When a vacuum-separated ZrO2 (110) slab containing 8 cation layers and constructed from the monoclinic structure (space group P21/c) (adsorbate density 1 H2O/39 Å² on each face) is calculated with LDA on r2SCAN+rVV10 geometries (remark: the same calculation in r2SCAN+rVV10 missed its lab check), the surface energy γ (mean of both faces, relative to the crystal and free H2O at 0 K) is 0.69 J m-2 and the E_ads per H2O on the clean slab (negative if exothermic) is -2.094 eV. When an unsupported 2-cation-layer (111) slab cleaved from ferroelectric o-Hf0.5Zr0.5O2 (Pca21) (c-axis polarization, plane-by-plane Hf/Zr alternation, 1×2 surface supercell, 1 extra O²⁻ on the positive surface and as many missing from the negative surface per 91 Å²) is calculated with PBEsol on r2SCAN+rVV10 geometries (remark: not checked against measurements; it may have no barrier to the lower form; only metastable), the surface energy γ (mean of both faces) is 1.45 J m-2, the ΔE_tot w.r.t. the bulk P21/c phase is 1079.6 meV per cation, the formation energy per surface charge pair, referenced to the bare film (negative values are favorable) is 2.376 eV and the vacuum level difference between the polar faces (positive minus negative) is 0.38 eV. When an unsupported (110) slab of rutile TiO2 (space group P42/mnm) containing 4 cation layers (ε∥ = +2% (biaxial), no surface passivation) is calculated with r2SCAN on r2SCAN+rVV10 geometries (remark: not checked against measurements), the surface energy γ (mean of both faces, relative to the equally strained crystal) is 0.62 J m-2 and the absolute vacuum-level difference between the two surfaces is 0.00 eV. Measurements on Mo (Im-3m) find a mean surface energy of 1.96 J/m² (solid-vapor, at the melting point). We ran RPBE on rescaled PBEsol geometries on the (310) face of molybdenum (Mo) (Im-3m) (unreconstructed (110) vicinal) (remark: not checked against measurements) and found that its surface energy γ is 2.93 J m-2. When the (10-12) face of tantalum disilicide (TaSi2) (P6_422) (outer planes as cut: Si/Si2/Si/TaSi at depths of 0.0/0.5/0.9/1.3 Å) is calculated with optB88-vdW//rev-vdW-DF2 (remark: not checked against measurements), the surface energy γ (at mid-range chemical potentials) is 2.01 J m-2. When a free-standing (010) film of 6 cation layers cut from monoclinic (P21/c) HfO2 (with 2 H2O taken up on each face per 26 Å² cell) is calculated with HSE06 on r2SCAN+rVV10 geometries (remark: the same calculation in r2SCAN+rVV10 missed its lab check), the surface energy γ (mean of both faces, relative to the crystal and free H2O at 0 K) is -0.11 J m-2 and the E_ads per H2O on the clean slab (negative if exothermic) is -1.270 eV. When the (011) face of rhodium silicide (RhSi) (Pnma) (outer planes as cut: Rh2/Rh2/Si2/Si2 at depths of 0.0/0.3/1.0/2.1 Å, axes: 5.6 × 3.1 × 6.4 Å) is calculated with rev-vdW-DF2 (remark: not checked against measurements), the surface energy γ (at mid-range chemical potentials) is 2.89 J m-2, the surface energy γ (Si-poor limit) is 2.48 J m-2 and the surface energy γ (Si-rich limit) is 3.29 J m-2. We ran rev-vdW-DF2 on the (0001) face of niobium disilicide (NbSi2) (P6_422) (remark: not checked against measurements) and found that its surface energy γ is 2.50 J m-2. When the (112) face of cobalt disilicide (CoSi2) (fluorite structure, unreconstructed, vicinal to (111), terraces terminated by a complete Si-Co-Si trilayer, most stable edge termination in PBEsol at mid-range chemical potentials, lowest-coordinated atom 5-fold Si, Si excess of 1 per period relative to bulk plus terraces) is calculated with DFT (PBEsol) (remark: not checked against measurements), the surface energy γ (chemical potentials midway between the pure elements' limits) is 2.04 J m-2. When a free-standing rock-salt (Fm-3m) AlN(100) slab with 9 cation layers (uncovered surfaces) is calculated with one-shot HSE06 on r2SCAN+rVV10 orbitals and geometries (remark: not checked against measurements), the surface energy γ (mean of both faces) is 1.49 J m-2, the total energy minus that of bulk wurtzite (B4, P63mc) is 481.9 meV per cation and the energy of the crystal that it was cut from relative to the bulk wurtzite (P63mc) phase is 314.4 meV per cation. We ran optB88-vdW//rev-vdW-DF2 on the (100) face of IrAl (Pm-3m) (outer planes as cut: Ir/Al/Ir/Al at depths of 0.0/1.5/3.0/4.5 Å) (remark: not checked against measurements) and found that its surface energy γ (at mid-range chemical potentials) is 3.31 J m-2. When a free-standing (001) film of 6 cation layers cut from θ (C2/m) Al2O3 (indexed on a 11.8 × 2.9 × 5.6 Å cell, 2×1 cell, with 1 H2O taken up on each face per 34 Å² cell) is calculated with LDA on r2SCAN+rVV10 geometries (remark: the same calculation in r2SCAN+rVV10 missed its lab check), the surface energy γ (mean of both faces, relative to the crystal and free H2O at 0 K) is 0.68 J m-2 and the E_ads per H2O on the clean slab (negative if exothermic) is -4.186 eV.